Simulation summary

HSE06+SOC gives holes in AgZn3InS5 (P1) a highest power factor over relaxation time (300 K) of 7.2 ×10¹⁰ W/(m K² s), a highest power factor over relaxation time (600 K) of 19 ×10¹⁰ W/(m K² s) and a highest power factor over relaxation time (900 K) of 27 ×10¹⁰ W/(m K² s). r²SCAN predicts that Bi2GeO5 (Cmc21) (temperature: 300 K) has a lattice thermal conductivity of 1.5 W/(m K), an isotopically pure lattice thermal conductivity of 1.5 W/(m K), a lattice thermal conductivity in 100 nm grains of 1.3 W/(m K), a lattice thermal diffusivity of 0.66 mm²/s, an isochoric heat capacity of 2.27 MJ/(m³ K) and a heat capacity weighted anharmonic linewidth percent of frequency of 4.7.